First-principles data

AlF₂ adsorbate on Mo(111) by rev-vdW-DF2 -> shortest interfacial Al–Mo bond, adsorbate Al to surface Mo 2.69 angstrom, shortest interfacial F–Mo bond, adsorbate F to surface Mo 2.21 angstrom, longest Al–F bond in the adsorbed species 1.80 angstrom